Q: What does r2SCAN give for the (112) surface of NbSmNaKO5 (space group P4/nmm)?
A: The surface energy is 0.74 J/m².

Task: estimate the r²SCAN+rVV10 result for CaAuBi (space group F-43m).
Answer: net moment 0.00 μB per atom

Task: estimate the r2SCAN result for the (211) surface of A15 W3Si (space group Pm-3n).
Answer: surface energy 2.78 J/m²

Q: What does r2SCAN give for HfZrC2 (space group P4/mmm)?
A: The bulk modulus is 238 GPa.